Simulation summary

Sr2MoAlO6 (space group Fm-3m), Ta substituting for Mo, 1 in 4 by PBEsol+DMFT -> largest lasting moment of a d shell in the paramagnet 0.757 μB, largest instantaneous moment of a d shell 1.664 μB
Mg3Y3Rh2Zn (space group P31m, trigonal), point defect O(i)^×, supercell size: 27 atoms by r2SCAN+rVV10 -> density of states within about 0.4 eV of the Fermi level 0.569 states/eV per atom
TaPdCu4 (space group F-43m, cubic), point defect W(Ta), on 1 of 4 sublattice sites by OFR2 (remark: doubtful: the average over energy may be far from the value at the Fermi level itself, and can even change the other way) -> density of states within about 0.4 eV of the Fermi level 0.494 states/eV per atom
Ca2PtAl3 (space group R-3m), Mg substituting for Ca, 6.25% Mg by r2SCAN -> density of states within about 0.4 eV of the Fermi level 0.408 states/eV per atom
(010) Mg3Zn3S5Se surface (space group Cm, monoclinic), 11.8 Å slab by HSE12 -> electron affinity 2.9 eV
(010) NbPtGe surface (space group P21/m, monoclinic), 7.8 Å slab by HSE03 (remark: doubtful: it includes the strain energy of another functional's geometry) -> surface energy 1.9 J/m2
LaIrSiP (space group P4/nmm, tetragonal), point defect Vac(P)^×, supercell size: 32 atoms by rSCAN -> density of states within about 0.4 eV of the Fermi level 0.346 states/eV per atom
Hf2ZrSnS8 (space group C2/m), sheet, 3 layers by LDA -> ionization energy 6.6 eV
CaRhN (space group P4/mmm), F substituting for N, 1 in 8 by r2SCAN+rVV10 -> density of states within about 0.4 eV of the Fermi level 0.482 states/eV per atom
NbCoPb (space group F-43m, cubic) by r2SCAN -> mean electron effective mass 1.33 m_e
In2Ga2PSb3 (space group P3m1), neutral In-on-Ga antisite (next to 1 P and 3 Sb), 32-atom cell by OFR2 -> calculated gap between filled and empty levels 0.000 eV
Pb8S5Se3 (space group Pm, monoclinic), point defect Cl(S) (site 2 of 5), on 1 of 10 sublattice sites by PBEsol -> substitution energy -0.2 eV
Ti3PdNi3P4 (space group Pm) by SevenNet-l3i5 (machine-learned potential) -> shear modulus (Hill average) 63.76 GPa, Young's modulus (Hill average) 168.6 GPa, highest zone-centre vibration of the computed cell 403.2 cm⁻¹, Poisson's ratio (Hill average) 0.323, longitudinal speed of sound in a polycrystal 6.347 km/s, transverse speed of sound in a polycrystal 3.248 km/s
(101) Sr2Ag2In surface (space group P4/mbm, tetragonal), 9.4 Å slab by HISS -> calculated band gap 0.0 eV
(101) RhPd5 surface (space group P4/mmm, tetragonal), 5.3 Å slab by AM05 (remark: doubtful: it includes the strain energy of another functional's geometry) -> surface energy 2.1 J/m2
(010) Ba3In2Ge2 surface (space group Immm, orthorhombic), 10.1 Å slab by BEEF-vdW -> density of states within about 0.2 eV of the Fermi level 0.691 states/eV per atom